First-principles data

InGaZnO$_4$ (amorphous), O atom (bonded to 1 In, 1 Ga and 2 Zn; 2.92 Å from the defect) at an O vacancy (charge 0; the missing O was bonded to 3 In and 1 Zn; nearest metals In at 1.5 Å, In at 2.0 Å, In at 2.4 Å, Zn at 2.5 Å and Zn at 3.1 Å) by HSE06 on r2SCAN geometries (remark: such values missed their lab check; a learned potential made the glass) -> quadrupole coupling C_Q of ¹⁷O 2.91 MHz
amorphous multicomponent oxide with In, Ga and Zn cations in a mole ratio of 3:1:2, Ga atom (bonded to 4 O at 1.80 to 1.86 Å), melt-quench model no. 3, without defects by r2SCAN (remark: such values missed their lab check; a learned potential made the glass) -> quadrupole coupling C_Q of ⁷¹Ga -10.9 MHz, field-gradient asymmetry η 0.64
a Si vacancy near the interface of Si4O5N2 on Si(001), 1.8 Å into the Si from interface 2, at a site bonded to 4 Si by HSE06 (remark: one site in one model; one charge is only metastable; includes a wider rearrangement of the stack; not converged with the cell's size; this method missed its lab check; includes rebonding) -> vertical level above valence band of Si (charge +2 to +1) 0.28 eV, relaxation energy after the vertical transition (charge +2 to +1) 0.41 eV, mass-weighted displacement ΔQ between the charge states (+2/+1) 16.1 amu^½ Å
the aqueous cleavage of the Si-O bond of SiF3-OGe(OH)3 (a cluster model of SiGe's oxide) by HF2⁻, 3 further explicit waters, etchant at 1 mol/L, an alternative to the lowest path found, associative path by LC-ωPBE-D3(BJ)/SMD//B3LYP-D4 (remark: this method missed its lab check; rough, as a constrained structure stands in for a saddle) -> Gibbs energy barrier at 25 °C (largest rise from the reactants or any minimum reached first) 29.9 kJ/mol
amorphous HfO2 with 6.7 OH per nm², reaction O-H* + SiPh(OMe)3 → O-SiPh(OMe)2* + MeOH (SiPh(OMe)3 = trimethoxy(phenyl)silane), 1.19 nm² cell by HSE06-D3(BJ)//r2SCAN+rVV10 (remark: not checked against measurements; one patch of a glass that a learned potential made) -> reaction energy (from the separated reactants to the adsorbed products) -1.54 eV, reaction energy (from the separated reactants to the separated products) -0.93 eV, desorption energy of the gaseous product 0.62 eV
C (Fd-3m), As on C's site, charge 0, spin 1/2, about C3v symmetry, nucleus: C with 4 C at 1.54 to 1.56 Å, 2.96 Å from the atom with the most spin, mean of 3 alike by HSE06 (remark: the cell is far too small for this state) -> isotropic ¹³C hyperfine coupling a 45.1 MHz, axial ¹³C hyperfine coupling b (A∥ = a + 2b) 0.85 MHz, net spin on the atom (in its Voronoi cell) 0.013 electrons, net s spin on the atom (in its PAW sphere) 0.006 electrons, net p spin on the atom (in its PAW sphere) 0.003 electrons
gas-phase HfClBr$_2$ fragmenting into HfClBr and atomic bromine by CCSD(T)//ωB97X-D3(BJ) (remark: not checked against measurements) -> bond dissociation energy at 0 K 4.41 eV
SiO$_2$ (amorphous, surface OH: 4.1 nm⁻²), band of the skeletal bend at CH bonded to two C (the 2nd highest in wavenumber of 3 such; one mode per cell) at the reacting site after the step O-H* + SiPh(OMe)3 → O-SiPh(OMe)2* + MeOH, slab model with a cell area of 1.5 nm² by PBEsol (remark: such values missed their lab check in r2SCAN+rVV10; one small patch, and a learned potential made the glass; the product may have lower forms) -> harmonic wavenumber 607 cm-1
the aqueous cleavage of the Si-H bond of SiH(SiH3)2-H (a cluster model of silicon) by HCl, 3 further explicit waters, etchant at 1 mol/L, its parts already together, direct path with no adduct by DLPNO-CCSD(T)/CBS//B3LYP-D4 plus ωB97M-V/SMD solvation (remark: this method missed its lab check) -> Gibbs energy barrier at 25 °C (largest rise from the reactants or any minimum reached first) 112.2 kJ/mol, log10 of the Eyring rate per bond in s⁻¹ (25 °C, 1 mol/L of preassociated etchant) -6.9
Ru$_2$Si (Pnma, no. 62), off-center N_Si by RPBE (remark: not checked against measurements) -> formation energy relative to that of N's most stable site (extreme Ru-rich limit, where a native defect costs no energy) 0.35 eV, formation energy relative to that of N's most stable site (extreme Si-rich limit, where a native defect costs no energy) 1.66 eV, formation energy relative to that of N's most stable site (chemical potentials midway between their two extremes) 1.01 eV
adsorption system of SiH$_2$ on hydroxylated ZrO$_2$($\bar{1}$11) (monoclinic phase), 4.5 bridging OH nm^-2, 0.75 intact molecules per nm² by RPBE-D3//r2SCAN+rVV10 (remark: not checked against measurements; a bond of the surface opens) -> adsorption energy (negative if bound) -2.39 eV
reaction Si(CH3)3(OC(CF3)(CHC(CF3)(O)))* → hfac* + Si(CH3)3* on Ru(0001), hfac: hexafluoroacetylacetonate by r2SCAN+rVV10//rev-vdW-DF2 (remark: not checked against measurements) -> reaction energy (each species adsorbed separately) -0.06 eV